Simulation summary

Compound & Space group & System & Functional & E$_{vac}$ − E$_{VBM}$ [eV] \\
\hline
Ge$_2$NCl & Pmn2$_1$ & 2D slab, 2L & DFT-LDA & 5.74 \\
Al$_2$NP & P3m1 & (11-20) face, 3.5 Å thick film & SCAN & 5.96 \\
SnSiO$_4$ & - & (100)-oriented slab, ≈9-Å-thick layer, indices in the ordered crystal's lattice basis & DFT (PBE) & 7.39 \\
YAlO3 & R-3c & (11-20) surface, 10.6 Å film & RPBE & 6.25 \\